With r2SCAN+rVV10, we obtain for triclinic C16H10Cu3N7S3 in P1, triclinic an electron DOS effective mass of 11 m_e, a conduction band effective density of states Nc at room temperature of 9.8e+20 per cm³, an energy separation to the next conduction band of 0.15 eV, a hole effective mass mh* of 1.8 m_e, a hole density-of-states effective mass of 3.1 m_e and a NV (300 K) of 1.3e+20 per cm³.
With r2SCAN+rVV10, we obtain for rhombohedral SnP2Se3S3 in R3, rhombohedral an electron DOS effective mass of 0.37 m_e, a conduction band effective density of states Nc at room temperature of 5.8e+18 per cm³, an energy separation to the next conduction band of 1.97 eV, a hole effective mass mh* of 0.85 m_e, a hole density-of-states effective mass of 3.6 m_e and a NV (300 K) of 1.7e+20 per cm³.
With DFT-r2SCAN, we obtain for triclinic K2B4O5(OH)4·H2O in P-1, triclinic an electron DOS effective mass of 0.61 m_e, a conduction band effective density of states Nc at room temperature of 1.2e+19 per cm³, an energy separation to the next conduction band of 1.70 eV, a hole effective mass mh* of 36 m_e, a hole density-of-states effective mass of 16 m_e and a NV (300 K) of 1.5e+21 per cm³.
Calculations on K2Cu2HfSe4 in C2/m with DFT-r2SCAN yield an electron DOS effective mass of 0.72 m_e, a conduction band effective density of states Nc at room temperature of 1.5e+19 per cm³, an energy separation to the next conduction band of 1.36 eV, a hole effective mass mh* of 0.66 m_e, a hole density-of-states effective mass of 1.5 m_e and a NV (300 K) of 4.8e+19 per cm³.
Calculations on triclinic Fe(C3H6O)2(SCN)2 in P-1, triclinic with r2SCAN+rVV10 yield an electron DOS effective mass of 2.9 m_e, a conduction band effective density of states Nc at room temperature of 1.2e+20 per cm³, a gap to the next-higher conduction band in the same spin channel of 0.49 eV, a separation between Ec↑ and Ec↓ of 0.96 eV, a hole effective mass mh* of 12 m_e and a hole density-of-states effective mass of 11 m_e.
Calculations on trigonal Na3RhCl6 in P-31c, trigonal with DFT-r2SCAN yield an electron DOS effective mass of 8.1 m_e, a conduction band effective density of states Nc at room temperature of 5.7e+20 per cm³, an energy separation to the next conduction band of 0.00 eV, a hole effective mass mh* of 7.3 m_e, a hole density-of-states effective mass of 16 m_e and a NV (300 K) of 1.7e+21 per cm³.
With DFT-r2SCAN, we obtain for Na6PbO5 in I4mm an electron DOS effective mass of 0.37 m_e, a conduction band effective density of states Nc at room temperature of 5.8e+18 per cm³, an energy separation to the next conduction band of 3.56 eV, a hole effective mass mh* of 4.0 m_e, a hole density-of-states effective mass of 4.7 m_e and a NV (300 K) of 2.6e+20 per cm³.
Calculations on triclinic C16H17BrN2O4 in P-1, triclinic with r2SCAN+rVV10 yield an electron DOS effective mass of 8.1 m_e, a conduction band effective density of states Nc at room temperature of 5.7e+20 per cm³, an energy separation to the next conduction band of 0.00 eV, a hole effective mass mh* of 7.6 m_e, a hole density-of-states effective mass of 7.6 m_e and a NV (300 K) of 5.3e+20 per cm³.
Calculations on Ba3Te2S in Immm with r2SCAN+rVV10 yield an electron DOS effective mass of 0.90 m_e, a conduction band effective density of states Nc at room temperature of 2.1e+19 per cm³, an energy separation to the next conduction band of 0.34 eV, a hole effective mass mh* of 0.63 m_e, a hole density-of-states effective mass of 0.73 m_e and a NV (300 K) of 1.6e+19 per cm³.
With r2SCAN+rVV10, we obtain for rhombohedral RbIrTe2 in R-3m, rhombohedral an electron DOS effective mass of 0.93 m_e, a conduction band effective density of states Nc at room temperature of 2.3e+19 per cm³, an energy separation to the next conduction band of 1.14 eV, a hole effective mass mh* of 1.1 m_e, a hole density-of-states effective mass of 6.0 m_e and a NV (300 K) of 3.7e+20 per cm³.
With DFT-r2SCAN, we obtain for triclinic NaPr3Ge4O13 in P-1, triclinic an electron DOS effective mass of 0.45 m_e, a conduction band effective density of states Nc at room temperature of 7.5e+18 per cm³, an energy separation to the next conduction band of 1.02 eV, a hole effective mass mh* of 24 m_e, a hole density-of-states effective mass of 13 m_e and a NV (300 K) of 1.2e+21 per cm³.
With DFT-r2SCAN, we obtain for tetragonal KNaEuNbO5 in P4/nmm, tetragonal an electron DOS effective mass of 11 m_e, a conduction band effective density of states Nc at room temperature of 9e+20 per cm³, a gap to the next-higher conduction band in the same spin channel of 3.29 eV, a hole effective mass mh* of 5.9 m_e, a hole density-of-states effective mass of 10 m_e and a NV (300 K) of 8.2e+20 per cm³.